Simulation summary

NbRuBi [I4/mmm], (001) surface by r²SCAN+rVV10 => surface energy 0.23 J/m^2
rammelsbergite (NiAs2) [Pnnm] by r²SCAN => magnetic moment 0.00 Bohr magnetons per atom
Ir2AlB2 [I4/mmm] by GGA-PBE => mean atomic volume 11.5 Å³ per atom
NiTbSi₂(110) surface [#63], no spin by r²SCAN => workfunction 3.26 eV
FePuC₂ [#38] by the free ion's multiplets => 300 K effective moment of the f-block ion in the free-ion limit 1.4 μB
Zn₂₅CdOS₂₅ [#146] by HSE => computed bandgap energy 2.95 eV
Mo₂AlKO₈ [#164] by r²SCAN => self-trapped hole (STH) binding energy 0.43 eV, depth of the hole polaron level 1.70 eV
CsInZr2O6 [P-31m] by r²SCAN+rVV10 => mean atomic volume 19.4 Å³ per atom
SnLaI [#139] by r²SCAN+rVV10 => computed bandgap energy 0.00 eV
CsRuAs [P4/nmm] by GGA-PBE => magnetic moment 0.00 Bohr magnetons per atom
KBICl₃ [#4] by r²SCAN+rVV10 => ρ_calc 2.77 g/cm³, cohesive energy 3.44 eV atom⁻¹
GaAs grown in a hydrogen ambient (10^−1 bar, 880 °C, anion share 0.53) with Be at a doping level of 10^19.08 cm⁻³ and given a post-growth anneal at 550 °C by HSE (33% exact exchange) with charged-cell correction => acceptor depth 0.0205 eV
In₃La₇Sr₂N₃(010) surface [#65] by GGA-PBE => workfunction 2.39 eV
AuBaAs(101̄2) surface [#194] by r²SCAN+rVV10 => workfunction 3.13 eV
ScOF [#166] by r²SCAN+rVV10 => magnetic moment 0.00 Bohr magnetons per atom
LaTeBr [Pnma] by r²SCAN => magnetic moment 0.00 Bohr magnetons per atom
NbRbCl₆ [#15], Zr dopant on a Nb site (Zr_Nb) by r²SCAN => defect emission linewidth (FWHM) at T = 300 K 0.71 eV, total Huang-Rhys (HR) factor of the defect centre 66.2
SnCuCoTi [#216] by r²SCAN => G-modulus 42 GPa, Young's modulus 116 GPa
InHg(112̄3) surface [#166] by GGA-PBE => surface energy 0.30 J/m^2
PbThLaSb [#129] by r²SCAN => ΔEf -1.01 eV atom⁻¹
Al₄PtCaSi₂(001) surface [#123], another cut by r²SCAN => surface energy 0.94 J/m^2
SnSe with 10^18.33 sodium dopant atoms per cubic centimetre, synthesized at 360 °C with the anion share set to 1 by VASP (PBEsol) (remark: an upper limit) => log₁₀ of the concentration of compensating charges in cm⁻³ 12
Rh₃Te₈ [#10] by GGA-PBEsol => mean atomic volume 24.9 Å³ per atom
GaInTe₅ [#82] by HSE => computed min. direct gap 1.54 eV